Crystal	Symmetry	experiment	Theory	Remark	Formation energy [eV per atom]
Ta2NbN3	Amm2	-	HSE06 hybrid DFT	doubtful: it includes the strain energy of another functional's geometry	-1.29
MgSiO₃	Ibam	MgSiO3 (I): formation enthalpy = -1548.9 kJ/mol (298.15 K, HF solution calorimetry)	DFT (PBEsol)	-	-2.82
In₃GaAsSb₃	R3m	-	MACE-MPA-0 (machine-learned potential)	-	-0.14
TaNbNi4Al6	I4/mmm	-	r²SCAN+rVV10	-	-0.57
RhCu	I4₁/amd	-	r2SCAN meta-GGA	-	0.06
Y₁₀PN	P2/m	-	PET-MAD-S 1.6 (machine-learned potential)	-	-0.53
TiGeO₄	C2/m	-	HSE06 hybrid DFT	-	-2.41
TaWMo₂S₈	P3m1	-	DFT-LDA	-	-1.10
CaAl2Si2-type BaMg₂As₂	-	-	WC	doubtful: it includes the strain energy of another functional's geometry	-0.97
Ga5PSb4	Imm2	-	r2SCAN meta-GGA	-	-0.26
Y₃PdZn₂	P4/mmm	-	r2SCAN meta-GGA	-	-0.58
In3BN3P	P3m1	-	DFT-LDA	-	-0.23
VNb₂Mn₃	P4/mmm	-	r2SCAN meta-GGA	-	-0.01
alpha-AlAsO₄	-	formation enthalpy = -1431.1 kJ/mol (298.15 K)	vdW-DF2	-	-2.21
BaCaZnP₂	Cmc2₁	-	PET-OMat-S (machine-learned potential)	-	-0.98
Ag2In	Cm	-	r²SCAN+D4	-	-0.02
PtAg3	P4/mmm	-	r2SCAN meta-GGA	-	-0.01
Ti₄ZnCoN₂	Amm2	-	WC	-	-1.26
SrGe₂I₆	C2/m	-	r²SCAN+rVV10	-	-1.10
TiCo₂ZnGe₂	P3̄m1	-	TPSS	doubtful: it includes the strain energy of another functional's geometry	-0.32
SbBP₂	P3m1	-	DFT (PBEsol)	-	0.16
InZrF₅	Imm2	-	r2SCAN meta-GGA	-	-3.33
Zr₄TiNb₃Ge₄	I4̄2m	-	DFT-LDA	-	-0.78
VGe₂	I4/mmm	-	rSCAN	-	-0.09
TiNbCAs	P6₃mc	-	HSE06 hybrid DFT	-	-0.97
Nb₂CoNi₅	C222	-	DFT (PBEsol)	-	-0.28
ZrAuCu4	F-43m	-	r2SCAN meta-GGA	-	-0.29
Na2Tl3Br5	C2/m	-	WC	doubtful: it includes the strain energy of another functional's geometry	-1.17
CsRbK₂ZnP₂	R3m	-	r²SCAN+D4	doubtful: it includes the strain energy of another functional's geometry	-0.47
HfVS2Se2	C2/m	-	rev-vdW-DF2	doubtful: it includes the strain energy of another functional's geometry	-1.15
NaCuC₂	P4/mmm	-	DFT (PBEsol)	-	0.43
Nb2TaMo3	P2/m	-	HSE06 hybrid DFT	doubtful: it includes the strain energy of another functional's geometry	-0.09